Calculated properties

crystal, case, method, remark, length of the shortest zinc–oxygen bond [Å], length of the longest zinc–oxygen bond [Å]
hydroxylated (0001) surface of wurtzite ZnO with 5.6 bridging OH groups per nm², "surface Zn atom (bonded to 4 O; 1.3 Å below the adsorbate-free surface's top heavy atom; one of 3 alike) beside intact adsorbed SiH2I2, areal coverage of 0.92 per square nanometer", r2SCAN+rVV10, "the slab has an unscreened polarization field; at best metastable, as a reacted form is lower; a bond of the surface opens", 1.96, 2.11